First-principles data

According to r2SCAN meta-GGA, Y$_{2}$CdGe$_{2}$ in Cmmm has a calculated band gap E$_{g}$ of 0.00 eV.
According to an optimally tuned hybrid with spin-orbit coupling, triclinic As2CdGeK in No. 2 has a calculated band gap E$_{g}$ of 1.38 eV.
At the optB86b-vdW level, Bi$_{2}$TeSe$_{2}$ in R3m shows a net magnetic moment μ of 0.00 Bohr magnetons per atom.
When In2O3 (Ia-3) is measured, the formation enthalpy is -221.3 kcal/mol (298 K). At the r2SCAN meta-GGA level, In2O3 in C2/m (no spin) shows a formation energy per atom of -1.76 eV atom⁻¹.
According to r²SCAN+rVV10, LaCCl in C2/m has an incompressibility of 33 GPa.
According to r2SCAN meta-GGA, the (112) surface of W4B3 in C2/m has a surface energy of 2.82 J/m2.
According to r²SCAN+rVV10, a (100)-oriented LiGa$_{2}$AsSe$_{2}$ surface in I-4m2 has a surface energy of 0.69 J/m2.
At the r²SCAN+rVV10 level, Sc$_{6}$Cu$_{2}$Al in Immm shows an elongation of the Wulff polyhedron of 1.01, a flatness of the Wulff construction of 1.02, a surface area fraction of the dominant form on the equilibrium crystal shape of 22 %, a mean specific surface energy of the Wulff polyhedron of 1.57 J/m2, a 5 nm particle formation energy of 0.019 eV atom⁻¹ and an equilibrium morphology sphericity of 0.97.
At the r²SCAN0 level, Hf$_{7}$TaO$_{16}$ in P1 (remark: the magnetic order is undecided) shows a net magnetic moment μ of 0.00 Bohr magnetons per atom.
According to r2SCAN meta-GGA, Sc$_{2}$C in R-3m (remark: the magnetic order is undecided) has a net magnetic moment μ of 0.06 Bohr magnetons per atom.
At the r2SCAN meta-GGA level, ilmenite-type CaSnO$_{3}$ shows a formation energy per atom of -2.49 eV atom⁻¹.
According to r2SCAN meta-GGA, NiSi$_{26}$C$_{27}$ in F-43m has a ρ of 3.30 g/cm³, an energy relative to competing phases of 76 meV per atom, a cohesive energy E$_{c}$ of 6.36 eV atom⁻¹ and a total DOS at the Fermi energy of 0.05 per eV per atom.